crystal & case & functional & remark & energy difference between the reversed and initial states at fixed dopant positions [meV per formula unit] & spontaneous polarization P_s (half the switched charge along c) [μC cm⁻²] \\
\hline
Ca and Hf co-doped wurtzite AlN (16.7% and 16.7% of cation sites, respectively) & ε = -3% (biaxial), (0001) film, Al32Ca8Hf8N48 SQS supercell, collective wurtzite-to-wurtzite inversion via the layered-hexagonal geometry & r2SCAN & not checked against measurements & -13.9 & 128.9 \\
polar orthorhombic (Pca21) Hf0.5Zr0.5O2 with Ga on 3.12% of the cation sites and P on 3.12% of the cation sites & stress-free, one quasi-random Hf15Zr15GaPO64 cell, uniform polarization reversal with the polar and spacer layers swapping roles & r2SCAN & not checked against measurements & -11.1 & 41.5 \\
Pca2₁ Hf0.5Zr0.5O2 with 12.5% Ce on the cation sites & (111) film, +2% biaxial strain, Hf14Zr14Ce4O64 SQS cell, homogeneous polarization switching with polar and spacer layers interchanged & PBEsol & not checked against measurements & 5.3 & 43.8 \\
polar orthorhombic (Pca21) Hf0.5Zr0.5O2 with Y on 3.12% of the cation sites and H on 1.56% of the anion sites & σ = 0, one Zr16Hf15YO63H SQS supercell, coherent polarization reversal with polar/spacer layer exchange & r2SCAN & not checked against measurements & 10.3 & 50.3 \\
polar o-HfO2 with 6.25% of the cations replaced by Sc and 1.56% of the O sites left vacant as compensation & (001) epitaxial film, biaxial strain of +1%, alloy modelled by one Hf30Sc2O63 SQS, spatially uniform switching via a tetragonal structure & r2SCAN & not checked against measurements; the tetragonal structure is distorted & 6.1 & 45.2 \\
cation-codoped polar orthorhombic Hf0.5Zr0.5O2 containing Mg (3.12% of cation sites) and W (3.12% of cation sites) & σ = 0, one Hf15Zr15MgWO64 SQS supercell, coherent polarization reversal with polar/spacer layer exchange & r2SCAN & not checked against measurements & -1.0 & 50.4 \\
polar o-HfO2 with 6.25% of the cations replaced by Y and 1.56% of the O sites left vacant as compensation & (001) film, +2% biaxial strain, Hf30Y2O63 SQS cell, homogeneous polarization switching with polar and spacer layers interchanged & PBEsol & not checked against measurements & 9.6 & 42.0 \\
wurtzite ZnO with Na on 25% of the cation sites and In on 25% of the cation sites & stress-free, one quasi-random Zn24Na12In12O48 cell, uniform polarization reversal through the layered hexagonal structure & r2SCAN+rVV10 & not checked against measurements & -4.8 & 55.2 \\
cation-codoped polar orthorhombic ZrO2 containing Mg (3.12% of cation sites) and Nb (6.25% of cation sites) & σ = 0, one Zr29Nb2MgO64 SQS supercell, coherent polarization reversal with polar/spacer layer exchange & PBEsol & not checked against measurements & -1.6 & 54.1 \\
cation-codoped polar orthorhombic HfO2 containing Mg (3.12% of cation sites) and Mo (3.12% of cation sites) & σ = 0, one Hf30MgMoO64 SQS supercell, coherent polarization reversal with polar/spacer layer exchange & PBEsol & not checked against measurements & -0.8 & 53.6 \\
polar o-ZrO2 with 6.25% of the cations replaced by Mg and 3.12% of the O sites left vacant as compensation & (001) epitaxial film, biaxial strain of 0%, alloy modelled by one Zr30Mg2O62 SQS, spatially uniform switching via a tetragonal structure & PBEsol & not checked against measurements; the polar phase is strongly distorted & 1.2 & 44.5 \\
polar orthorhombic (Pca2_1) HfO2, Ca on 3.12% of cation sites, compensating O vacancies on 1.56% of O sites, uncompensated O vacancies on 3.12% of O sites & zero stress, single Hf31CaO61 SQS, homogeneous polarization switching via the tetragonal phase & PBEsol & not checked against measurements & 26.1 & 49.6 \\